DFT results

Task: estimate the r2SCAN+rVV10 result for a Cl interstitial in Al2 As1 Sb1 [P-4m2] (alloy with an ordered atomic arrangement).
Answer: r_min(Cl–Al), charge state q = +1 2.26 Å